1. monoclinic HfO₂, nearest-neighbor Zr_{Hf}–V_{O} pair, on the O site with 4 Hf neighbours at a mean 2.20 Å, net spin 1 μB at charge -1 and 0 μB at charge -2: HISS + one-dimensional multiphonon theory with HSE06 coupling (remark: the spin is unsure; such values missed their lab check badly, and real capture can be far faster) direct NMP electron capture cross section, 300 K, charge state -1 9.4e-18 cm²